Simulation summary

crystal	symmetry	theory	result
PtSnSb	P213	r²SCAN	mean atomic volume 23 Å³ per atom
Be₂Mo	I4/mmm, No. 139	r²SCAN	spin polarization P of the electric current (P < 0 for minority spin) 0.00 %; ħω_p (minimum over directions) 4.64 eV; largest principal plasma frequency 6.48 eV; resistivity × mean free path (ρλ) 9.5 10⁻¹⁶ Ω m²; minimum ρλ over the transport axes 8.2 10⁻¹⁶ Ω m²; ρ0λ along the worst transport axis 14.5 10⁻¹⁶ Ω m²